Computed values

[r²SCAN+rVV10 on r²SCAN geometries] bare monoclinic HfO2(-111), one impact of a neutral 25 eV Ne atom, incident along the normal, on a line that passes 0.80 Å from O 1.2 Å below the top and 1.59 Å from Hf 1.2 Å below the top, slab at 0 K, at the moment of the greatest force on the projectile (remark: not checked against measurements; one trajectory, not a mean): potential energy referenced to the undisturbed surface and a distant projectile = 10.58 eV